Simulation summary

- In2 Mg1 Rh3 (space group Cmmm), (010) slab, 6.7 Å slab: PBEsol+DMFT computed band gap 0.0 eV
- Ge2 P6 Si1 Zn3 (space group C2): r2SCAN-L computed band gap 0.6 eV
- Ir1 Pd1 Ru1 (space group P3m1), (11-20) slab, 4.1 Å slab: HSE computed band gap 0.0 eV
- In1 Si1 Te3 (space group P-31m), isolated sheet, thickness of 2 layers: HSE06+D3 computed band gap 1.3 eV